Calculated properties

r²SCAN+rVV10 gives orthorhombic Cs<sub>2</sub>MgTe<sub>2</sub> in #72 an enthalpy of formation of -1.29 eV per atom.